DFT results

Calculations on a surface O atom (bonded to 3 Hf, and to Si of the adsorbate; 1.0 Å below the adsorbate-free surface's top heavy atom) beside intact adsorbed SiH3Cl on hydroxylated (-111) surface of monoclinic HfO2 with 2.3 terminal and 2.3 bridging OH groups per nm² (coverage 0.76 per nm²) with r2SCAN+rVV10 (remark: partly dissociated, with a bond stretched by over 18%; at best metastable, as a reacted form is lower) yield a shortest O–Hf bond length of 2.24 Å, a d_max(O–Hf) of 2.49 Å and a d(O–Si_ads) of 1.69 Å.
With ωB97M-V//ωB97X-D3(BJ), we obtain for the gas-phase dissociation Ti(NHtBu)(OMe)3⁺ → Ti(NHtBu)(OMe)2 + OCH3⁺ (rearranged) (remark: not checked against measurements) a D(0 K) of 3.71 eV.
Calculations on an O atom (bonded to 2 In and 1 Ga; 3.75 Å from the defect) at an O vacancy holding one H (charge -1; as H on metal; the missing O was bonded to 3 In; nearest metals In at 1.7 Å, In at 1.8 Å, In at 2.2 Å, Zn at 3.1 Å and In at 3.2 Å) in amorphous InGaZnO4 with r²SCAN (remark: not checked against measurements; a learned potential made the glass; it may ionize in a larger cell; metals trap two of the electrons, and in HSE06 such forms are almost never as stable as charge +1; without the cell's charged background, about 0.2 eV higher per unit of positive charge; with the core hole its sign may differ) yield an initial-state O 1s core-level binding energy shift relative to the O average in the defect-free film of -0.02 eV and an initial-state ΔBE(O 1s) vs. the same atom without the defect of -0.21 eV.
With r2SCAN+rVV10, we obtain for SiH2(NHtBu)2 adsorbed on hydroxylated wurtzite ZnO(0001), with 5.6 bridging OH per nm² (coverage 0.69 per nm², intact) (remark: the slab has an unscreened polarization field; a bond of the surface opens) a largest change in C–N bond distance upon adsorption of 0.045 Å.
With HSE06 ΔSCF on r2SCAN geometries, we obtain for an O atom (neighbours Zn at 1.89 Å (which has 3 O), In at 2.05 Å (5 O), In at 2.13 Å (5 O); H at 2.23 Å; 1.83 Å from the defect) at an O vacancy with one H 3.5 Å away (charge -1; as H on metal; the missing O was bonded to 1 In, 1 Ga and 1 Zn; the metals nearest to the vacant site are Zn at 1.7 Å, In at 1.9 Å, In at 2.4 Å, Zn at 3.3 Å and In at 3.4 Å) in amorphous indium gallium zinc oxide with an atomic ratio of In:Ga:Zn = 2:1:2 (remark: not checked against measurements; a learned potential made the glass; it may ionize in a larger cell; metals trap two of the electrons, and in HSE06 such forms are almost never as stable as charge +1; without the cell's charged background, about 0.2 eV higher per unit of positive charge) an O 1s XPS binding energy shift vs. the mean over O atoms in the defect-free film of -0.68 eV.
With harmonic transition-state theory on rev-vdW-DF2, we obtain for the reaction N2O* → NO* + N* on Ru(0001) precovered with 1.3 DMPD per nm² (1.59 nm² cell, dmpd: 2,4-dimethylpentadienyl) (remark: this method missed its lab check on clean surfaces' barriers) a log10 of the forward rate coefficient in s⁻¹ at 200 °C of 11.0, a log10 of the forward rate coefficient in s⁻¹ at 300 °C of 11.3, a log10 of the forward rate coefficient in s⁻¹ at 400 °C of 11.6, a log10 of the reverse rate constant in s⁻¹ at 300 °C, per site at unit coverages of -7.2 and a log10 of the reactive uptake coefficient at 300 °C, excluding site blocking by the layer of 0.0.
With HSE06, we obtain for zirconium incorporated on the aluminum sublattice complexed with a vacancy on the nitrogen sublattice (Zr_Al–V_N) in w-AlN (charge +1, spin 1/2, about Cs symmetry, nucleus: Al with 3 N at 1.86 to 1.90 Å, 2.91 Å from the atom with the most spin) a ²⁷Al nuclear quadrupole coupling constant (NQCC) of 11.8 MHz, a quadrupole asymmetry parameter of 0.23, a Voronoi spin population of the atom of 0.144 electrons, a l = 0 projected spin population in the atom's PAW sphere of 0.012 electrons, a p-orbital spin population in the atom's PAW sphere of 0.033 electrons and a d-orbital spin population in the atom's PAW sphere of 0.006 electrons.
Calculations on a Ga atom (bonded to 4 O at 1.82 to 1.88 Å) in amorphous indium gallium zinc oxide with an atomic ratio of In:Ga:Zn = 3:2:1 (defect-free, quenched sample 4) with r²SCAN (remark: such values missed their lab check; a learned potential made the glass) yield a gallium-71 quadrupolar coupling C_Q of 9.9 MHz and a η (EFG) of 0.83.
With r2SCAN+rVV10, we obtain for the etch step *Al + *OH + HF(g) → *Al-F + H2O(g) (HF turning OH into H2O) on amorphous Al2O3 with 7.2 OH per nm² (1.11 nm² cell) (remark: one patch of a glass that a learned potential made; other bonds change too; the surface is metastable, as it has a lower form) a transition-state Bader charge of the reacting O atom of -1.37 e, a transition-state Bader charge of the reacting F atom of -0.82 e and a transition-state Bader charge of the reacting H atom of 0.69 e.
With DD-PBE0 on HSE06 geometries, we obtain for a tin substitutional complexed with chromium in an interstitial position (Sn_Si–Cr_i) in diamond cubic Si (Fd-3m) (charge +1, spin 5/2, about C2v symmetry, nucleus: Si with 4 Si at 2.32 to 2.36 Å, 4.83 Å from the atom with the most spin, mean of 2 alike) a Voronoi spin population of the atom of 0.018 electrons.
With PBEsol on r2SCAN geometries, we obtain for an In atom inserted into amorphous Ti42Si8N50 (relaxed from the largest voids, mean over sites) (remark: not checked against measurements; a learned potential made the glass) a solution energy relative to bulk In of 0.79 eV.
With r2SCAN+rVV10 on rev-vdW-DF2 geometries, we obtain for an ordered monolayer of the sulfonic acid C6H6O3S (R-SO3H → RSO3* + H*, R = phenyl, H* on a surface anion) on clean GaN(10-10) (3.04 molecules per nm², 1 per cell) (remark: this kind of calculation missed its lab check; such changes were mostly too negative) a work function change upon coating (vacuum level shift, no band bending) of -1.19 eV.